Calculations on MoOCl4 on dehydrated amorphous SiO2 with strained, exposed Si and 1.4 free OH/nm² (coverage 0.69 per nm², intact) with RPBE-D3//r2SCAN+rVV10 (remark: the same calculation in r2SCAN+rVV10 missed its lab check; one small patch, and a learned potential made the glass; the surface is metastable, as it has a lower form; at best metastable, as a reacted form is lower in r2SCAN+rVV10) yield an adsorption energy (negative if bound) of -0.64 eV.

With rev-vdW-DF2, we obtain for TiF4 on the Si/Ti-terminated (0001) surface of Ti5Si3 (remark: this method missed its lab check; the program warned about an electronic state) an adsorption energy (negative if bound) of -2.43 eV and a formation energy (against Ti(s), HF(g) and H2(g)) of -8.13 eV.